We ran r2SCAN+rVV10 + transition-state theory with a kT/h prefactor on a dangling bond on a Si atom back-bonded to three Si, near the interface between SiO2 and Si-strained Si0.75Ge0.25(001) (0.8 Å into the Si0.75Ge0.25 from interface 2, total charge 0, reaction: Si-H + NH3 → Si-NH2 + H2) (remark: one path at one site in one model; not checked against measurements) and found that its log10 of the ZPE-corrected forward rate constant in s⁻¹ at 125 °C is 2.0, its log10 of the ZPE-corrected forward rate constant in s⁻¹ at 400 °C is 6.7, its log10(k_reverse [s⁻¹]) at 125 °C, incl. ZPE is 1.1 and its log10(k_reverse [s⁻¹]) at 400 °C, incl. ZPE is 6.2.